First-principles data

With r2SCAN+rVV10, we obtain for an F atom (bonded to As of the surface) of reacted SF6 (split into F3S (with no bond to the surface), F (on In), F (on As) and F (on Ga)) on clean (110) surface of In0.5Ga0.5As (coverage = 0.69/nm2) (remark: the alloy is an ordered stand-in; other products may be lower) an adsorbate–surface F–As bond length of 1.79 Å and a height h above the top non-H atom of the adsorbate-free slab of 0.8 Å.

Calculations on an F atom (bonded to As of the surface) of reacted F2 (split into F (on As) and F (on Ga)) on bare GaAs(110) (coverage 0.74 per nm²) with r2SCAN+rVV10 (remark: other products may be lower) yield an adsorbate–surface F–As bond length of 1.77 Å and a height h above the top non-H atom of the adsorbate-free slab of 0.9 Å.